[r2SCAN-D4/SMD//B3LYP-D4] Si–N bond cleavage in SiF3-NHBH2 (a cluster model of SiBN) by HF2⁻ in aqueous solution, associative pathway, 3 additional explicit waters, etchant concentration 1 mol/L (remark: this method missed its lab check; in ωB97M-V/SMD it lies below a neighboring minimum, so is no barrier from that side): relative Gibbs energy of TS2 (hydrogen transfer, 25 °C, separated reactants as zero) = 19.7 kJ/mol, Gibbs energy of the third transition state relative to the separated reactants (Si-O forms and Si-N breaks, 25 °C) = 14.2 kJ/mol
[r2SCAN-D4/SMD//B3LYP-D4] Si–O bond cleavage in Si(OH)2F-OSiH3 (a cluster model of SiO2) by HF2⁻ in aqueous solution, associative pathway, 6 additional explicit waters, etchant concentration 1 mol/L (remark: this method missed its lab check; in ωB97M-V/SMD it lies below a neighboring minimum, so is no barrier from that side): relative Gibbs energy of TS2 (hydrogen transfer, 25 °C, separated reactants as zero) = 22.9 kJ/mol
[r2SCAN-D4/SMD//B3LYP-D4] Ge-H bond cleavage of cluster Ge(SiH3)3-H (SiGe model) by OH⁻(aq) with N(CH3)4⁺(aq), direct reaction with 1 M pre-associated etchant without forming an adduct, 3 extra explicit solvent waters (remark: this method missed its lab check; in ωB97M-V/SMD it lies below a neighboring minimum, so is no barrier from that side): relative Gibbs energy of TS2 (hydrogen transfer, 25 °C, separated reactants as zero) = 103.2 kJ/mol
[r2SCAN-D4/SMD//B3LYP-D4] hydrolysis of the Si–F bond in Si(SiH3)3–F (a cluster model of halogen-etched silicon) in aqueous solution, associative reaction in pure water with 2 more waters included explicitly (remark: this method missed its lab check; in ωB97M-V/SMD it lies below a neighboring minimum, so is no barrier from that side): relative Gibbs energy of TS2 (hydrogen transfer, 25 °C, separated reactants as zero) = 61.4 kJ/mol
[ωB97M-V/SMD//B3LYP-D4] the aqueous cleavage of the In-P bond of InCl2(H2O)-PH2 (a cluster model of InP) by HF, 3 further explicit waters, etchant at 1 mol/L, a path on which the metal first binds the new group (remark: this method missed its lab check; no saddle was found, so a constrained structure stands in for it; includes the metal's uptake of water; the metal may hold too few waters): ΔG of TS2 vs. separated reactants (In–F formation, 25 °C) = 51.3 kJ/mol
[PBE0-D3(BJ)/SMD//B3LYP-D4] Si–Ge bond cleavage in Si(OH)3-Ge(GeH3)3 (a cluster model of SiGe) by OH⁻ in aqueous solution, associative pathway, 3 additional explicit waters, etchant concentration 1 mol/L (remark: this method missed its lab check; in ωB97M-V/SMD it lies below a neighboring minimum, so is no barrier from that side): ΔG of TS2 vs. separated reactants (Si–Ge cleavage, 25 °C) = 1.7 kJ/mol
[LC-ωPBE-D3(BJ)/SMD//B3LYP-D4] the aqueous cleavage of the Si-O bond of Si(OSiH3)3-OSiH3 (a cluster model of SiO2) by HF with HCl, 3 further explicit waters, etchant at 1 mol/L, its parts already together, associative path (remark: this method missed its lab check; in ωB97M-V/SMD it lies below a neighboring minimum, so is no barrier from that side): relative Gibbs energy of TS2 (hydrogen transfer, 25 °C, separated reactants as zero) = 63.3 kJ/mol
[PBE0-D3(BJ)/SMD//B3LYP-D4] HF-assisted hydrolysis of the Si–O bond in Si(OH)3-OH in water, associative pathway, 3 additional explicit waters, etchant concentration 1 mol/L (remark: this method missed its lab check; in ωB97M-V/SMD it lies below a neighboring minimum, so is no barrier from that side): relative Gibbs energy of TS2 (hydrogen transfer, 25 °C, separated reactants as zero) = 72.7 kJ/mol, free energy of the H-transfer transition state TS3 relative to the isolated reactants at 25 °C = 72.6 kJ/mol, ΔG‡ of TS4 measured from the separated reactants at 25 °C (Si–O scission and H transfer) = 65.4 kJ/mol